Computed values

TaTi2ZrN4 (#10), Sn_{Zr}, substituted fraction x = 1/4
functional: r2SCAN+SOC
near-Fermi-level density of states (DOS, window half-width ≈ 0.4 eV): 0.410 states/eV per atom

A15 SnNb3 (#223), Mo_{Nb}, substituted fraction x = 1/24
functional: DFT (PBEsol)
near-Fermi-level density of states (DOS, window half-width ≈ 0.4 eV): 1.128 states/eV per atom

Pd2CoFe (#139)
functional: DFT (r2SCAN)
near-Fermi-level density of states (DOS, window half-width ≈ 0.4 eV): 0.536 states/eV per atom
spin polarisation in the vicinity of the Fermi level: -52.66 %
maximum site-projected spin moment: 3.364 μ_B

Ti5HfN6 (#123)
functional: hybrid DFT (HSE06)
near-Fermi-level density of states (DOS, window half-width ≈ 0.4 eV): 0.325 states/eV per atom

Mn5Si3-type Y5Si3, Na_{Y} (15-fold site), substituted fraction x = 1/20
functional: DFT (LDA)
near-Fermi-level density of states (DOS, window half-width ≈ 0.4 eV): 0.670 states/eV per atom

VNb2O6 (#136)
functional: DFT (PBEsol)
remark: not the ground state
near-Fermi-level density of states (DOS, window half-width ≈ 0.4 eV): 0.490 states/eV per atom
spin polarisation in the vicinity of the Fermi level: 31.35 %
maximum site-projected spin moment: 1.553 μ_B

famatinite Cu3SbS4 (#121), N_{S}, 6.25% N doping
functional: DFT (r2SCAN)
near-Fermi-level density of states (DOS, window half-width ≈ 0.4 eV): 0.321 states/eV per atom

Fe3Sc2Si (#194), Ge_{Si}, substituted fraction x = 1/6
functional: DFT (PBEsol)
near-Fermi-level density of states (DOS, window half-width ≈ 0.4 eV): 0.800 states/eV per atom
spin polarisation in the vicinity of the Fermi level: -5.67 %
cell spin magnetic moment: 21.51 μ_B
maximum site-projected spin moment: 1.456 μ_B

Ga3BN2As2 (#8), neutral v_{As} (next to 2 B and 2 Ga), cell size N_atoms = 32
functional: r2SCAN+D3(BJ)
near-Fermi-level density of states (DOS, window half-width ≈ 0.4 eV): 0.120 states/eV per atom

Mn2Co5Ni (Cmmm)
functional: DFT (r2SCAN)
near-Fermi-level density of states (DOS, window half-width ≈ 0.4 eV): 0.935 states/eV per atom
spin polarisation in the vicinity of the Fermi level: -26.20 %
maximum site-projected spin moment: 3.118 μ_B

TiCuAl4 (I4/mmm), Ge substituting for Al, 6.25% Ge
functional: DFT (r2SCAN)
near-Fermi-level density of states (DOS, window half-width ≈ 0.4 eV): 0.671 states/eV per atom

Ni2TiSi6 (#164), neutral v_{Ni}, cell size N_atoms = 36
functional: HISS
near-Fermi-level density of states (DOS, window half-width ≈ 0.4 eV): 0.266 states/eV per atom